Calculated properties

cubic germanium(II) sulfide (GeS) (space group F4̄3m, no. 216) / rev-vdW-DF2 / energy relative to the rock-salt phase: 325.0 meV/atom